| Compound | Space group | Case | Theory | Remark | Highest zone-center phonon [cm⁻¹] |
|---|---|---|---|---|---|
| SnMgBr6 | R-3, No. 148 | +3% equibiaxial strain in (0001) | r2SCAN meta-GGA | without LO-TO splitting | 217 |